Computed values

Formula & Space group & System & Theory & Remark & Maximum spin magnetic moment on a single atom [μ_B] \\
\hline
monoclinic Ba$_4$CrCuF$_{12}$ (barium chromium copper fluoride) & C2/m, no. 12 & - & PBEsol & doubtful: two programs disagree under PBEsol & 2.345 \\
post-perovskite NaCoF$_3$ & - & (110) facet, 8.5 Å thick layer & PBEsol & doubtful: the cell isn't fully relaxed & 2.618 \\
cubic Ca$_6$TiO$_8$ (calcium titanium oxide) & Fm$\bar{3}$m, no. 225 & nitrogen substitutional on oxygen (NO) (5-fold site), 12.5% N-doped & LDA & doubtful: differences from other cells or methods may come from unequal k-meshes, smearings or other settings & 0.274 \\
monoclinic Rb$_4$NiO$_4$ (rubidium nickel oxide) & C2/m, no. 12 & - & r2SCAN+rVV10 & - & 1.029 \\
tetragonal K$_2$MnF$_5$ (potassium manganese fluoride) & P4/mmm, no. 123 & - & HSE06 & not the ground state & 3.765 \\
tetragonal FeAlO$_4$ (iron aluminum oxide) & I4$_1$md, no. 109 & - & PBEsol & not the ground state & 2.002 \\
trigonal Rb$_2$LiTiCl$_6$ (rubidium lithium titanium chloride) & P$\bar{3}$m1, no. 164 & (10$\bar{1}$0) facet, 12.1 Å thick layer & HSE12s & - & 0.873 \\
monoclinic TiVCl$_6$ (titanium vanadium chloride) & C2/m, no. 12 & - & r2SCAN & - & 2.239 \\